Calculated properties

iron iridium silicide FeIrSi2 [P4/mmm, no. 123]
functional: RPA@PBEsol
remark: doubtful: it includes the strain energy of another functional's geometry
E_form: -0.3 eV/atom

Ta2Rh2In [I4/mmm]
functional: vdW-DF-cx
remark: doubtful: it includes the strain energy of another functional's geometry
E_form: -0.4 eV/atom

Ni-Cu-Al compound NiCu2Al [I4/mmm, no. 139]
functional: LDA
E_form: -0.3 eV/atom

CaTlInBrCl3 [Cm, no. 8]
functional: optPBE-vdW
E_form: -1.7 eV/atom